Calculated properties

Ni₂Co₂Ti₃ZrGe₄ (space group Pm, monoclinic), external pressure of 4.5 GPa | r2SCAN+rVV10 | DOS near E_F (about ±0.4 eV) 0.668 states/eV per atom
Ga₃Te₂Se₂ (space group C2/m, monoclinic) | DFT (r2SCAN) | mass density 6.095 g/cm^3 | nearest-neighbor distance averaged over all atoms 2.610 angstrom | lattice parameter a 12.83 angstrom | b-axis lattice constant 3.905 angstrom | length of lattice vector c 6.839 angstrom | cell angle beta (conventional cell) 98.33 degrees